Calculated properties

When the (112̄0) Sr₃SSe₂ surface (P3̄m1) (6.5 Å slab) is calculated with r2SCAN, the ionisation energy is 3.91 eV.

We ran HSE06 on the (101̄0) AlPdTi surface (P6₃/mmc) (7.7 Å slab) (remark: doubtful: it includes the strain energy of another functional's geometry) and found that its surface energy γ is 2.07 J/m².

When the (1 0 0) AgPdCaSi₂ surface (I4̄m2) (10.5 Å slab) is calculated with HSE06, the E_vac − EF is 4.10 eV.

When the (0001) C40 titanium disilicide surface (4.4 Å slab) is calculated with WC (remark: doubtful: it includes the strain energy of another functional's geometry), the surface energy γ is 2.01 J/m².

We ran PET-OMAD-S (machine-learned potential) on GaIn₂Al₃N₂As₄ (Cm) and found that its shear modulus (VRH average) is 26.62 GPa, its Young's modulus E in the Hill approximation is 70.88 GPa, its ω_max(Γ) of the simulation cell is 597.7 cm^-1, its Hill-averaged Poisson ratio is 0.332, its Vickers hardness HV from an empirical formula is 4.019 GPa and its longitudinal acoustic velocity (polycrystalline average) is 4.608 km s⁻¹.

We ran TASK on a sheet of Ca2CdI6 (C2/m) (3 layers) and found that its computed energy band gap is 3.95 eV.

When N(O) in AcOH (F4̄3m) (on 1 of 8 sublattice sites) is calculated with PBEsol, the total magnetization of the cell is 0.999 μB and the maximum atom-resolved spin moment is 0.460 μB.

We ran HSE06 on As substituting for Sn in Ta3Sn (Pm-3n) (1 in 8) and found that its substitution energy is -0.63 eV.

When AlGa₂CrO₆ (R3) is calculated with HSE06, the computed widest DOS gap near the Fermi level EF is 4.977 eV, the computed E_LUMO − E_HOMO is 4.977 eV and the maximum atom-resolved spin moment is 2.870 μB.

We ran vdW-DF-cx on a thin film exposing the (010) face of V₂NiSe₄ (thickness ~8 Å, Te replacing the outermost Se atoms) and found that its net spin moment is 0.19 μB/atom.

We ran PBEsol on Fe6SiSn2 (P-62m) and found that its ΔHf is -0.01 eV/atom.

When a two-dimensional crystal of NbS₂Br₂ (C2/m) (2 layers thick) is calculated with LDA, the ionisation energy is 5.78 eV.

When the (110) surface of MgTiCuIn (P4mm) (6.4 Å film) is calculated with PBEsol, the N(E) within ~0.2 eV of EF is 0.957 states/eV per atom.

When P(C) (next to 2 Mo, 1 Ti and 3 Zr) in MoTiZr₂C₄ (P1̄) (on 1 of 16 sublattice sites) is calculated with r2SCAN, the N(E) within ~0.4 eV of EF is 0.286 states/eV per atom.

When Bi(Ge) in Hf₂Ge (I4/mcm) (on 1 of 8 sublattice sites) is calculated with rev-vdW-DF2, the N(E) within ~0.4 eV of EF is 0.415 states/eV per atom.

We ran LDA on the (1 0 0) AlB₂PAs₂ surface (Imm2) (8.8 Å slab) (remark: doubtful: it includes the strain energy of another functional's geometry) and found that its surface energy γ is 1.26 J/m².